amorphous 49.7HfO2-13Al2O3-20.3SiO2-16.9ZrO2 (mol%) by r2SCAN with HSE06's shift (remark: a learned potential made the glass) → theoretical Tauc band gap 5.58 eV, optical constant n at 633 nm 1.913
amorphous 82Ta2O5·12La2O3·6Nb2O5 by r2SCAN with HSE06's shift (remark: a learned potential made the glass) → theoretical Tauc band gap 4.65 eV, optical constant n at 633 nm 2.109
a-Ge18Sb29Te53 by r2SCAN with HSE06's shift (remark: a learned potential made the glass; this method failed a lab check: Tauc gap, between like materials) → theoretical Tauc band gap 0.510 eV
a-As48Se52 by r2SCAN with HSE06's shift (remark: a learned potential made the glass; this method failed a lab check: Tauc gap, between like materials) → theoretical Tauc band gap 1.40 eV